Calculated properties

Compound & Symmetry & System & Theory & Remark & Result & measured \\
\hline
400 °C-annealed InAs with a GaAs content of 47% and zinc doping of 10^17.9 cm⁻³ (growth conditions: 850 °C, anion share 0.6, 10^−1 bar hydrogen) & - & - & VASP (PBEsol with hybrid band edges) & - & log10 of the p-type carrier density in 1/cm³ 17.83; log10 of the compensating charge concentration in cm⁻³ 15.87; supersaturation in energy terms -0.920 eV & - \\
Se–Al pair in 4-µm-thick silicon with a doping concentration of 5×10¹⁴ cm⁻³ & - & - & drift-diffusion with capture rates from HSE06-corrected PBE levels and PBE couplings & - & log10 of the dark current per unit area -19.3 A/cm² & - \\
Zn$_{2}$Sr$_{2}$O$_{2}$SeS & P3m1 & - & r2SCAN, with faces that PET-OMat relaxed and DFT didn't & - & formation energy of a 5 nm nanoparticle (slabs relaxed with an MLIP only) -1.929 eV atom⁻¹ & - \\
Ca$_{4}$P$_{6}$N$_{12}$Te & I$\bar{4}$3m & - & DFT-PBEsol & - & ρ$_{calc}$ 3.16 g/cm³ & - \\
Nb$_{2}$KRbN$_{4}$ & Pbca & Zr$_{\mathrm{Nb}}$ center & r2SCAN, against HSE06's band edges & - & donor transition level below the conduction band minimum 2.73 eV; acceptor level above the VBM 0.35 eV; min(E$_{T}$ − E$_{V}$, E$_{C}$ − E$_{T}$) for the deepest defect level 0.35 eV & - \\
Li2Al3SbO8 & R-3m & - & DFT (r2SCAN) & - & atomic volume 10 Å³ per atom & - \\
kravtsovite (Ag$_{2}$PdS) & - & (110) surface & DFT (r2SCAN) & on (110), nearest to Ag and Pd & activation barrier E$_{a}$ for dissociative adsorption of H$_{2}$(g) calculated with the r2SCAN functional 1.02 eV; r2SCAN TS energy for H$_{2}$ dissociation relative to the gas-phase molecule and clean surface 1.02 eV; E$_{FS}$(H$_{2}$ dissociation, adjacent fragments, r²SCAN) 0.39 eV & - \\
C14 CdCu$_{2}$ & - & - & DFT (r2SCAN) & - & atomic volume 14 Å³ per atom & - \\
CsAlO2 & Fd-3m & - & QSGW with the vertex & - & fundamental gap from vertex-corrected quasiparticle self-consistent GW 8.20 eV; minimum vertical gap E$_{g}$,dir at the vertex-corrected QSGW level 8.21 eV & - \\
Ce$_{2}$LiN$_{3}$ & Immm & - & r2SCAN+rVV10 & - & atomic volume 15 Å³ per atom & - \\
Si: silicon with 1 Li and 1 H added, and 1 Si removed, in charge state −2, structure 6e6780 & - & - & our DFT code (PBEsol) & - & ΔE vs. initial structure -0.02 eV & - \\
Sn$_{2}$Ga$_{2}$Ir$_{3}$(001) surface & I4/mmm & - & DFT (r2SCAN) & - & vacuum work function 4.8 eV & - \\
chalcopyrite CuAlS2 & I-42d & - & hybrid DFT (HSE06) & - & calculated bandgap energy 3.1 eV & band gap 3.5 eV (chalcopyrite, 298 K) \\
Rb$_{2}$SiS$_{3}$ & C2/m & - & DFT (r2SCAN) & - & optical dielectric constant calculated with r2SCAN 3.30 & - \\
IrB3S3 & Cm & (11-1) surface & DFT (r2SCAN) & may be polar & surface energy γ 1.1 J/m² & - \\
Cd$_{3}$O$_{2}$Cl$_{2}$ & P2$_{1}$/c & - & hybrid DFT (HSE06) & - & calculated direct gap E$_{g}$^dir 2.82 eV & - \\